First-principles data

## Cs3ErAs2 (110) surface (Ibam)
r2SCAN results
surface energy: 0.2 J/m²

## Mg2CrVN4 (P2/m), (10-1) surface
r2SCAN results
surface energy: 1.1 J/m²

## RhPt2 (001) surface (I4/mmm)
r2SCAN+rVV10 results
surface energy: 2.4 J/m²

## ordered Mg0.5Hg0.5SiN2 (102) surface (I-4)
r2SCAN results
surface energy: 2.0 J/m²

## V2WC3 (001) surface (Immm)
r2SCAN results
surface energy: 1.3 J/m²

## Na2HgSn2F12 (10-11) surface (R-3)
r2SCAN+rVV10 results
surface energy: 0.5 J/m²

## Hf3NiPt2 (110) surface (Pnma), nonmagnetic calculation
r2SCAN results
surface energy: 2.0 J/m²

## MgZn3O4 (Pmn21), (010) surface
r2SCAN results
surface energy: 1.1 J/m²

## NaMg2InTe4 (110) surface (I-42m)
r2SCAN+rVV10 results
surface energy: 0.4 J/m²

## WNiB (013) surface (Pnma), nonmagnetic calculation
r2SCAN results
surface energy: 3.4 J/m²

## Pt2SiP6 (10-3) surface (P2_1/c)
r2SCAN results
remark: may be polar
surface energy: 1.4 J/m²

## Cd2TeO5 (001) surface (Cmcm)
r2SCAN results
surface energy: 0.7 J/m²

## HfTa2N5 (021) surface (Cmcm)
r2SCAN results
surface energy: 0.5 J/m²

## PbY2O2 (I4/mmm), (102) surface
r2SCAN results
surface energy: 0.9 J/m²

## dithallium telluride (01-12) surface (P-3m1)
r2SCAN+rVV10 results
surface energy: 0.3 J/m²

## V5Ge3 (10-10) surface (P6_3/mcm)
r2SCAN results
surface energy: 2.0 J/m²

## Sr3Y2Mo3O6N6 (Ia-3), (211) surface
r2SCAN results
remark: perhaps lowered by a distortion
surface energy: 1.5 J/m²

## LaSbTe (001) surface (P4/nmm)
r2SCAN+rVV10 results
surface energy: 0.5 J/m²

## monoclinic AlNbO4 (C2/m), (40-1) surface
r2SCAN results
surface energy: 0.9 J/m²

## TiFeIr2 (331) surface (Fm-3m)
r2SCAN results
surface energy: 2.2 J/m²

## Er3Cu3AlSi2 (011) surface (Cmc2_1)
r2SCAN results
surface energy: 1.4 J/m²

## MgHf3O (221) surface (Pm-3m)
r2SCAN+rVV10 results
surface energy: 1.9 J/m²

## rock-salt InAs (Fm-3m), (210) surface
r2SCAN results
surface energy: 0.5 J/m²
observed: InAs (F-43m): surface energy 0.43 J/m² (single crystal, (110) face, indentation)

## KLaTe2 (0001) surface (R-3m)
r2SCAN+rVV10 results
surface energy: 0.5 J/m²

## BaSr2BiIBr2 (P4/mmm), (001) surface
r2SCAN results
surface energy: 0.2 J/m²

## MnSiO3 (P21/c), (110) surface
r2SCAN+U results
surface energy: 0.8 J/m²

## Na5TaWSe8 (P-4), (110) surface
r2SCAN+rVV10 results
surface energy: 0.3 J/m²

## Zn2Sn3Ta2O13 (100) surface (P-1)
r2SCAN results
surface energy: 0.8 J/m²

## Co4Sc3GaCr4O16 (10-1) surface (P2)
r2SCAN results
remark: may be polar
surface energy: 1.6 J/m²

## BaThP2 (10-17) surface (R-3m)
r2SCAN results
surface energy: 0.8 J/m²

## RbAgZrTeSe2 (130) surface (Cmcm)
r2SCAN+rVV10 results
surface energy: 0.4 J/m²

## GaRh2O6 (110) surface (P4_2/mnm)
r2SCAN results
surface energy: 1.3 J/m²